1. amorphous SiO2 surface with an OH density of 4.1 nm⁻², reaction O-H* + WF6 → O-WF5* + HF at a full inhibitor layer of (dimethylamino)trimethylsilane (bound by SiMe3(NMe2) + H* → SiC3H9* + C2H7N; 2.8 per nm²), 10 Pa gas pressure, 1.45 nm² cell: transition-state theory on r²SCAN+rVV10 (remark: not checked against measurements; one patch of a glass that a learned potential made; the slab has a lower form; with estimated vibrations) log10 of the net rate per site in s⁻¹, ignoring competing reactions (250 °C) -15.3, log10 of the net rate per site in s⁻¹, ignoring competing reactions (400 °C) -12.2, log10 of the net rate per site in s⁻¹, ignoring competing reactions (550 °C) -10.1
2. bare Mo(110), reaction Mo(cht)(CO)3 → Mo(cht)(CO)2* + CO* (Mo(cht)(CO)3 = tricarbonyl(cycloheptatriene)molybdenum) at a full inhibitor layer of pyridine (bound by pyridine → C5H4N* + ½ H2; 4.6 per nm²), 1.54 nm² cell, gas at 10 Pa: transition-state theory on r²SCAN+rVV10 (remark: not checked against measurements; a spectator ligand has slipped on or left its metal; from a constrained structure, not a true saddle; the inhibitors move aside, over an unknown barrier; the top may be a constrained point on the way into the layer; with estimated vibrations) log10 of the net rate per site in s⁻¹, ignoring competing reactions (150 °C) -31.5, log10 of the net rate per site in s⁻¹, ignoring competing reactions (250 °C) -26.1, log10 of the net rate per site in s⁻¹, ignoring competing reactions (350 °C) -22.5
3. bare Cu(111), reaction Hthd → C11H19O2* + H* (by C-H scission; Hthd = 2,2,6,6-tetramethyl-3,5-heptanedione (enol)), 1.48 nm² cell, gas at 10 Pa: transition-state theory on optB88-vdW//r²SCAN+rVV10 (remark: r2SCAN+rVV10 missed its lab check on sticking probabilities; assumes that the H is carried off; with estimated vibrations) log10 of the net rate per site in s⁻¹, ignoring competing reactions (150 °C) -5.9, log10 of the net rate per site in s⁻¹, ignoring competing reactions (250 °C) -4.8, log10 of the net rate per site in s⁻¹, ignoring competing reactions (350 °C) -4.0, log10 of the net rate per site in s⁻¹, ignoring competing reactions (450 °C) -3.4
4. amorphous Ta2O5 with 4.7 OH per nm², reaction MoCl5 → MoCl4* + Cl* at a full inhibitor layer of butylphosphonic acid (bound by BuPO3H2 + OH* → PC4H10O3* + H2O; 4.7 per nm²), 1.27 nm² cell, gas at 10 Pa: transition-state theory on r²SCAN+rVV10 (remark: not checked against measurements; from a constrained structure, not a true saddle; one patch of a glass that a learned potential made; the final products' energy is unknown; the slab has a lower form; with estimated vibrations) log10 of the net rate per site in s⁻¹, ignoring competing reactions (250 °C) -46.2, log10 of the net rate per site in s⁻¹, ignoring competing reactions (400 °C) -35.9, log10 of the net rate per site in s⁻¹, ignoring competing reactions (550 °C) -29.3
5. bare Ru(0001) surface, reaction SiH3(nBu) → C4H11Si* + H* (by C-H scission; SiH3(nBu) = butylsilane), 10 Pa gas pressure, 1.01 nm² cell: transition-state theory on rev-vdW-DF2//r²SCAN+rVV10 (remark: this method missed its lab check on sticking probabilities; other bonds change too; with estimated vibrations) log10 of the net rate per site in s⁻¹, ignoring competing reactions (150 °C) 4.4, log10 of the net rate per site in s⁻¹, ignoring competing reactions (250 °C) 4.4, log10 of the net rate per site in s⁻¹, ignoring competing reactions (350 °C) 4.4, log10 of the net rate per site in s⁻¹, ignoring competing reactions (450 °C) 4.3
6. amorphous HfO2 surface with an OH density of 6.7 nm⁻², reaction O-H* + MoCl5 → O-MoCl4* + HCl at a full inhibitor layer of 3-hexyne (bound by hexyne + H* → C6H11*; 2.5 per nm²), less one molecule per cell,, 10 Pa gas pressure, 1.19 nm² cell: transition-state theory on r²SCAN+rVV10 (remark: not checked against measurements; from a constrained structure, not a true saddle; one patch of a glass that a learned potential made; the true top may be higher; with estimated vibrations) log10 of the net rate per site in s⁻¹, ignoring competing reactions (250 °C) 4.1, log10 of the net rate per site in s⁻¹, ignoring competing reactions (400 °C) 4.1, log10 of the net rate per site in s⁻¹, ignoring competing reactions (550 °C) 4.0
7. β-Si3N4(0001) with 6.0 Cl and 6.0 NH per nm², reaction Mo(CO)6 → Mo(CO)5* + CO, 1.50 nm² cell, gas at 10 Pa: transition-state theory on rev-vdW-DF2//r²SCAN+rVV10 (remark: this method missed its lab check on sticking probabilities) log10 of the net rate per site in s⁻¹, ignoring competing reactions (150 °C) -15.0, log10 of the net rate per site in s⁻¹, ignoring competing reactions (250 °C) -12.0, log10 of the net rate per site in s⁻¹, ignoring competing reactions (350 °C) -9.9, log10 of the net rate per site in s⁻¹, ignoring competing reactions (450 °C) -8.4
8. bare W(110) surface, reaction AlMe2(OiPr) → AlMe(OiPr)* + Me* (AlMe2(OiPr) = isopropoxodimethylaluminium) at a full inhibitor layer of (dimethylamino)trimethylsilane (bound by SiMe3(NMe2) → SiC5H14N* + ½ H2; 2.0 per nm²), 10 Pa gas pressure, 1.48 nm² cell: transition-state theory on r²SCAN+rVV10 (remark: not checked against measurements; from a constrained structure, not a true saddle; the product can fall back, so it assumes a further step that takes 1 s; the top may be a constrained point on the way into the layer; with estimated vibrations) log10 of the net rate per site in s⁻¹, ignoring competing reactions (150 °C) -2.6, log10 of the net rate per site in s⁻¹, ignoring competing reactions (250 °C) -2.5, log10 of the net rate per site in s⁻¹, ignoring competing reactions (350 °C) -3.6
9. TiN(111) + 1 ML O (next-layer N sites) + 1/3 ML H (on O), reaction Mo(CO)6 → Mo(CO)5* + CO, 10 Pa gas pressure, 0.93 nm² cell: transition-state theory on rev-vdW-DF2//r²SCAN+rVV10 (remark: this method missed its lab check on sticking probabilities; the saddle may be that of another motion) log10 of the net rate per site in s⁻¹, ignoring competing reactions (150 °C) -11.5, log10 of the net rate per site in s⁻¹, ignoring competing reactions (250 °C) -9.3, log10 of the net rate per site in s⁻¹, ignoring competing reactions (350 °C) -7.7, log10 of the net rate per site in s⁻¹, ignoring competing reactions (450 °C) -6.6
10. amorphous Al2O3 surface with an OH density of 7.2 nm⁻², reaction MoO2Br2 → MoO2Br* + Br* at a full inhibitor layer of acetylacetone (enol) (bound by Hacac + OH* → C5H7O2* + H2O; 3.6 per nm²), less one molecule per cell,, 10 Pa gas pressure, 1.11 nm² cell: transition-state theory on HSE06-D3(BJ)//r²SCAN+rVV10 (remark: not checked against measurements; a product has no bond to the surface, and might desorb; from a constrained structure, not a true saddle; one patch of a glass that a learned potential made; the product can fall back, so it assumes a further step that takes 1 s; the slab has a lower form; with estimated vibrations) log10 of the net rate per site in s⁻¹, ignoring competing reactions (250 °C) -1.1, log10 of the net rate per site in s⁻¹, ignoring competing reactions (400 °C) -3.9, log10 of the net rate per site in s⁻¹, ignoring competing reactions (550 °C) -5.7
11. amorphous TiO2 surface with an OH density of 4.1 nm⁻², reaction O-H* + Ru(EtCp)(dmpd) → O-Ru(dmpd)* + EtCpH (Ru(EtCp)(dmpd) = (2,4-dimethylpentadienyl)(ethylcyclopentadienyl)ruthenium), 10 Pa gas pressure, 1.46 nm² cell: transition-state theory on HSE06-D3(BJ)//r²SCAN+rVV10 (remark: r2SCAN+rVV10 missed its lab check on sticking probabilities; one patch of a glass that a learned potential made; the product can fall back, so it assumes a further step that takes 1 s; with estimated vibrations) log10 of the net rate per site in s⁻¹, ignoring competing reactions (150 °C) -14.5, log10 of the net rate per site in s⁻¹, ignoring competing reactions (250 °C) -11.2, log10 of the net rate per site in s⁻¹, ignoring competing reactions (350 °C) -8.3, log10 of the net rate per site in s⁻¹, ignoring competing reactions (450 °C) -7.1
12. Si(100)-2×1:Cl, with a single Cl on every dimer atom, reaction Cl* + SiMe3(NMe2) → NMe2* + SiMe3Cl (SiMe3(NMe2) = (dimethylamino)trimethylsilane), 10 Pa gas pressure, 1.18 nm² cell: transition-state theory on rev-vdW-DF2//r²SCAN+rVV10 (remark: this method missed its lab check on sticking probabilities; a higher saddle may lie on the way) log10 of the net rate per site in s⁻¹, ignoring competing reactions (150 °C) -22.1, log10 of the net rate per site in s⁻¹, ignoring competing reactions (250 °C) -18.7, log10 of the net rate per site in s⁻¹, ignoring competing reactions (350 °C) -16.3, log10 of the net rate per site in s⁻¹, ignoring competing reactions (450 °C) -14.6